Calculated properties

| Formula | Symmetry | Functional | Undoped Seebeck coefficient at 900 K [μV/K] |
|---|---|---|---|
| monoclinic As3PSi2Zn2 | C2 | HSE06 + SOC | -99 |